Calculated properties

reduced-density amorphous InGaZnO₄ (ρ = 5.53 g cm⁻³), In atom (neighbours O at 2.08, 2.12, 2.12, 2.19, 2.24 and 2.60 Å; nearest metal Ga at 3.12 Å), defect-free, quenched sample 3 by r2SCAN ΔSCF (remark: not checked against measurements; a learned potential made the glass) => In 3d core-level shift (CLS) from the mean In binding energy in the pristine film 0.23 eV